Computed values

* ordered In0.5Ga0.5P0.5As0.5 (No. 115): PBE0@PBE calculated band gap Eg 1.83 eV
* Si4GeSn3 (P2): GFN1-xTB (tight binding) V/N 24.8 Å3/atom
* VNi3Si8 (Cmmm): DFT (PBEsol) electronic density of states near the Fermi level (within about 0.4 eV) 0.439 states/eV per atom
* Cl4PbSn (No. 12): hybrid DFT (HSE06) calculated band gap Eg 3.37 eV
* AsGaIn3N3 (No. 156): DFT (PBE) V/N 17.7 Å3/atom
* BaC2 (No. 139), fixed SrC2 cell: CHGNet 0.3.0 (machine-learned potential) (remark: without LO-TO splitting) highest-frequency Γ mode without LO–TO splitting 1869 cm-1
* Sn2Y (No. 64): SevenNet-0 (machine-learned potential) V/N 27.4 Å3/atom
* B4GaP5 (No. 8), strained +3.6% in shear between [001] and [010]: DFT (PBE) harmonic mean of the directional hole effective masses 0.315 m_0, elastic strain energy 5.881 meV per atom, τ 3.946 GPa
* CaKNbO6Sn (No. 216): DFT (PBEsol) V/N 12.9 Å3/atom
* Ag2F5Na3 (No. 166): SevenNet-l3i5 (machine-learned potential) single-crystal elastic constant C44 6.61 GPa
* NiAs-type ScTe: AM05 electronic density of states near the Fermi level (within about 0.2 eV) 0.767 states/eV per atom, average electron speed at the Fermi level 3.450 10⁵ m/s
* FeMnNi6 (No. 123), biaxial ε∥ = +1.2%, (001) plane: PET-OMat-S (machine-learned potential) elastic strain energy 2.166 meV per atom, average in-plane stress (tensile positive) 2.514 GPa